Computed values

Task: estimate the PBEsol result for an Ag dopant on a Cd site in CdNiF$_6$ (R$\bar{3}$, #148) (1-in-4 replacement) (remark: doubtful: two programs disagree under PBEsol).
Answer: reflectance at 589 nm 16.70 % and refractive index at 589 nm 1.956

Q: What does TASK give for a neutral Mn monovacancy in MnUO$_4$ (Imma, #74) (24-atom simulation cell)?
A: The reflectance at 589 nm is 22.65 %, the refractive index at 589 nm is 2.688, the extinction coefficient at 589 nm is 0.547, the refractive index at 193 nm is 1.799 and the extinction coefficient at 193 nm is 1.167.

Task: estimate the r2SCAN result for a neutral Rh self-interstitial in RhLiSe$_2$ (P$\bar{3}$m1, #164) (36-atom simulation cell).
Answer: reflectance at 589 nm 45.20 %, refractive index at 589 nm 3.532, extinction coefficient at 589 nm 2.289 and refractive index at 193 nm 2.041

Task: estimate the r2SCAN result for In$_2$Rh$_3$Ti (Cmmm, #65).
Answer: reflectance at 589 nm 49.53 %, refractive index at 589 nm 4.112, extinction coefficient at 589 nm 2.541, refractive index at 193 nm 1.571 and extinction coefficient at 193 nm 2.122

Q: What does r2SCAN give for IrRuCa$_2$O$_6$ (C2/m, #12) (remark: doubtful: the run may have ended in a false, metastable or unconverged electronic or spin state)?
A: The reflectance at 589 nm is 17.79 %, the refractive index at 589 nm is 2.433, the extinction coefficient at 589 nm is 0.230 and the refractive index at 193 nm is 2.172.

Q: What does rMS-RPBEl give for post-perovskite IrCaO$_3$?
A: The reflectance at 589 nm is 20.08 %, the refractive index at 589 nm is 2.622, the extinction coefficient at 589 nm is 0.064, the refractive index at 193 nm is 2.308 and the extinction coefficient at 193 nm is 1.513.

Task: estimate the PBEsol result for O substituting for N (next to 3 In and 1 Sc) in Sc2In3AlN6 (P31m) (5.56% O).
Answer: reflectance at 589 nm 18.43 %, refractive index at 589 nm 2.502, refractive index at 193 nm 1.894 and extinction coefficient at 193 nm 1.829

Q: What does MS-B86bl give for Hf2As (P4/nmm) (remark: doubtful)?
A: The reflectance at 589 nm is 50.78 % and the extinction coefficient at 589 nm is 2.880.